Calculated properties

Task: estimate the PBEsol result for TiO2 in the rutile structure ((100) film at +3% biaxial strain, space group Pnn2, the ideal rutile cell's axes) (remark: the same calculation in PBEsol on the r2SCAN+rVV10 structure missed its lab check).
Answer: optical permittivity along a 6.92, optical permittivity along b 7.39 and optical permittivity along c 7.93